First-principles data

When BaVS2O8 in R-3 is calculated with r2SCAN0, the computed widest DOS gap near the Fermi level E$_{F}$ is 5.972 eV, the computed energy gap between occupied and unoccupied states is 5.972 eV and the largest single-site spin moment (m$_{max}$) is 2.506 μB.
When an Au substitutional on Y (Au$_\text{Y}$) in wakefieldite (VYO$_{4}$) (site fraction 1/6) is calculated with DD-RSH-CAM (remark: doubtful), the computed widest DOS gap near the Fermi level E$_{F}$ is 3.195 eV. When undoped VYO4 (I41/amd) is measured, the band gap is 3.7 eV (host lattice of activated phosphor).
We ran HISS on monoclinic Zn$_{2}$Ba$_{3}$P$_{4}$ in No. 12 and found that its computed widest DOS gap near the Fermi level E$_{F}$ is 0.442 eV and its computed energy gap between occupied and unoccupied states is 0.442 eV.
We ran BLYP on a neutral In vacancy (site 2 of 2) in MnIn2HfO6 in R3 (40-atom cell) and found that its computed widest DOS gap near the Fermi level E$_{F}$ is 0.605 eV and its computed energy gap between occupied and unoccupied states is 0.214 eV.
We ran OFR2 on a neutral vacancy on the Te sublattice (VTe) in monoclinic Ga$_{2}$CdSe$_{2}$Te$_{2}$ in No. 5 (35-atom host supercell) and found that its computed widest DOS gap near the Fermi level E$_{F}$ is 1.212 eV and its computed energy gap between occupied and unoccupied states is 1.212 eV.
When cubic V$_{2}$HfO$_{7}$ in No. 205 is calculated with DFT-HSE06, the computed widest DOS gap near the Fermi level E$_{F}$ is 4.241 eV and the computed energy gap between occupied and unoccupied states is 4.241 eV.
When Sc4CdZnO8 in F-43m is calculated with DD-r2SCANH, the computed widest DOS gap near the Fermi level E$_{F}$ is 5.807 eV and the computed energy gap between occupied and unoccupied states is 5.807 eV.
We ran DFT-HSE06 on a neutral vacancy on the O sublattice (VO) (site 2 of 7) in monoclinic Zn$_{6}$MgO$_{7}$ in No. 8 (28-atom host supercell) and found that its computed widest DOS gap near the Fermi level E$_{F}$ is 2.585 eV and its computed energy gap between occupied and unoccupied states is 2.585 eV.